Computed values

According to r²SCAN, grain-boundary Sc in bcc Mo, S3 (111)[1-10] symmetric tilt boundary (area per solute atom of 0.69 nm²) (remark: not checked against measurements) has a free-surface segregation energy from a substitutional site in bulk Mo (negative if bound) (solute at its most stable site on either fracture surface) of -1.46 eV.